1. monoclinic Si2GeO6 (space group C2), substitutional Al impurity at the Ge site, sublattice concentration 1/4: PET-OMat-S (machine-learned potential) substitution energy -2.00 eV
2. monoclinic NbTaO5 (space group P2/m), substitutional W impurity at the Nb site, sublattice concentration 1/4: LDA (remark: doubtful: it includes the strain energy of another functional's geometry) substitution energy 2.15 eV
3. trigonal MoSiC2 (space group P3m1), substitutional P impurity at the C site (next to 4 Mo), sublattice concentration 1/16: PET-OMat-S (machine-learned potential) substitution energy -0.24 eV
4. B20 CoSi (space group P213), substitutional Pt impurity at the Co site, sublattice concentration 1/16: MS2 (remark: doubtful: it includes the strain energy of another functional's geometry) substitution energy 0.62 eV